DFT results

With r2SCAN+rVV10, we obtain for wz-GaN with a cation-site In concentration of 33.3% (film orientation (0001), biaxial strain +1%, one Ga$_{32}$In$_{16}$N$_{48}$ SQS, switching path: uniform, via layered hexagonal) (remark: not checked against measurements) a switching barrier of 471.3 meV per formula unit, an energy of the reversed state relative to the start, with the dopants left in place of 0.2 meV per formula unit and a spontaneous polarization (half the charge switched along c) of 120.0 μC/cm².
Calculations on polar orthorhombic ZrO$_{2}$ (space group 29) with cation-site Be at 3.12% and compensating O vacancies on 1.56% of the O sublattice (σ = 0, Zr$_{31}$BeO$_{63}$ SQS (one configuration), homogeneous P reversal through Pbcm, O anions traversing the metal planes) with r2SCAN meta-GGA (remark: not checked against measurements) yield a switching barrier of 150.4 meV per formula unit, an energy of the reversed state relative to the start, with the dopants left in place of 14.3 meV per formula unit and a spontaneous polarization (half the charge switched along c) of 71.8 μC/cm².
With r2SCAN+rVV10, we obtain for wurtzite GaN (stress-free, lowest unconstrained path found for polarization reversal in 48 formula units) (remark: not checked against measurements) a switching barrier of 126.2 meV per formula unit.
With r2SCAN+rVV10, we obtain for HfO$_{2}$:(La,Ta) in the polar Pca2₁ phase, on 6.25% and 6.25% of cation sites respectively (fully relaxed, one Hf$_{28}$La$_{2}$Ta$_{2}$O$_{64}$ SQS, lowest unconstrained polarization switching pathway found for 32 f.u.) (remark: not checked against measurements; the saddle is unconfirmed) a switching barrier of 36.7 meV per formula unit.
Calculations on wz-GaN with a cation-site Sc concentration of 25% ((0001) film biaxially strained by -1%, one Ga$_{36}$Sc$_{12}$N$_{48}$ SQS, P reversal in 48 f.u., lowest path found, path unconstrained) with r2SCAN meta-GGA (remark: not checked against measurements) yield a switching barrier of 96.1 meV per formula unit.
With DFT-LDA, we obtain for ZrO$_{2}$:(Y,Ta) in the polar Pca2₁ phase, on 6.25% and 6.25% of cation sites respectively ((001) film biaxially strained by +2%, one Zr$_{28}$Y$_{2}$Ta$_{2}$O$_{64}$ SQS, P reversal in 32 f.u., lowest path found, path unconstrained) (remark: not checked against measurements; the path passes a structure below both polar states; its saddle is one of uniform reversal) a switching barrier of 21.8 meV per formula unit.
Calculations on the polar Pca2₁ phase of Hf$_{0.5}$Zr$_{0.5}$O$_{2}$ with 6.25 cat.% Te (σ = 0, Hf$_{15}$Zr$_{15}$Te$_{2}$O$_{64}$ SQS (one configuration), homogeneous P reversal through Pbcm, O anions traversing the metal planes) with DFT-LDA (remark: not checked against measurements) yield a switching barrier of 158.4 meV per formula unit, an energy of the reversed state relative to the start, with the dopants left in place of 0.5 meV per formula unit and a spontaneous polarization (half the charge switched along c) of 70.0 μC/cm².
With DFT (PBEsol), we obtain for polar orthorhombic (Pca21) ZrO2 with Sc on 6.25% of the cation sites and compensating vacancies on 1.56% of the O sites ((111) film at +2% biaxial strain, one quasi-random Zr30Sc2O63 cell, uniform polarization reversal with oxygen crossing the cation planes, through Pbcm) (remark: not checked against measurements) a switching barrier of 147.0 meV per formula unit, an energy of the reversed state relative to the start, with the dopants left in place of -3.4 meV per formula unit and a spontaneous polarization (half the charge switched along c) of 70.0 μC/cm².
With r2SCAN+rVV10, we obtain for wurtzite GaN with Y on 16.7% of the cation sites ((0001) film at +2% biaxial strain, one quasi-random Ga40Y8N48 cell, lowest unconstrained path found for polarization reversal in 48 formula units) (remark: not checked against measurements) a switching barrier of 80.9 meV per formula unit.
Calculations on the polar Pca2₁ phase of ZrO$_{2}$ with 9.38 cat.% Ti (fully relaxed, one Zr$_{29}$Ti$_{3}$O$_{64}$ SQS, lowest unconstrained polarization switching pathway found for 32 f.u.) with DFT-LDA (remark: not checked against measurements) yield a switching barrier of 21.6 meV per formula unit.
With DFT (PBEsol), we obtain for wz-AlN with a cation-site B concentration of 16.7% ((0001) film biaxially strained by -1%, one Al$_{40}$B$_{8}$N$_{48}$ SQS, P reversal in 48 f.u., lowest path found, path unconstrained) (remark: not checked against measurements) a switching barrier of 82.2 meV per formula unit.
With DFT (PBEsol), we obtain for polar orthorhombic ZrO$_{2}$ doped with 6.25% Y (cation-site basis) with both compensating (1.56%) and uncompensated (1.56%) vacancies on the O sites (fully relaxed, one Zr$_{30}$Y$_{2}$O$_{62}$ SQS, lowest unconstrained polarization switching pathway found for 32 f.u.) (remark: not checked against measurements; a path that begins at a vacancy wasn't tried) a switching barrier of 33.1 meV per formula unit.
With DFT-LDA, we obtain for wz-ZnO with a cation-site Mg concentration of 33.3% ((0001) film biaxially strained by 0%, one Zn$_{32}$Mg$_{16}$O$_{48}$ SQS, P reversal in 48 f.u., lowest path found, path unconstrained) (remark: not checked against measurements) a switching barrier of 59.9 meV per formula unit.
With DFT (PBEsol), we obtain for wz-Ga$_{0.75}$Sc$_{0.25}$N with a cation-site Lu concentration of 2.08% (stress-free, one Ga$_{35}$Sc$_{12}$LuN$_{48}$ SQS, homogeneous ferroelectric reversal along the path through the layered-hexagonal nonpolar reference) (remark: not checked against measurements) a switching barrier of 236.3 meV per formula unit, an energy of the reversed state relative to the start, with the dopants left in place of 3.4 meV per formula unit and a spontaneous polarization (half the charge switched along c) of 120.3 μC/cm².
With HSE06 on r2SCAN+rVV10 geometries, we obtain for polar Pca2₁ orthorhombic HfO$_{2}$ ((011) film, biaxial strain ε = -1%, uniform switching, spacer layer becoming polar and polar layer becoming spacer) (remark: not checked against measurements) a switching barrier of 75.0 meV per formula unit.
Calculations on polar orthorhombic Hf$_{0.5}$Zr$_{0.5}$O$_{2}$ (space group 29) with cation-site Er at 6.25% and compensating O vacancies on 1.56% of the O sublattice (fully relaxed at zero stress, one Hf$_{15}$Zr$_{15}$Er$_{2}$O$_{63}$ special quasirandom structure, uniform switching path that exchanges the polar and spacer layers) with r2SCAN+rVV10 (remark: not checked against measurements) yield a switching barrier of 48.7 meV per formula unit, an energy of the reversed state relative to the start, with the dopants left in place of 15.7 meV per formula unit and a spontaneous polarization (half the charge switched along c) of 48.9 μC/cm².